Within PBEsol ΔSCF on r2SCAN+rVV10 geometries, a surface Ru atom (bonded to 9 Ru, and to In of the adsorbate; level with the adsorbate-free surface's top heavy atom; one of 3 alike) beside reacted InMe3 (split into CH3In (on Ru) and 2 × CH3 (on Ru)) on adsorbate-free Ru(0001) (adsorbate coverage of 0.99 per nm²) (remark: its lab check passed, but had no case like this; other products may be lower) is found to have a core-level Ru 3d5/2 binding energy (from the Fermi level, calibrated to one measured line) of 279.63 eV and a core-level Ru 3d5/2 binding-energy shift (relative to the substrate's own line) of -0.36 eV.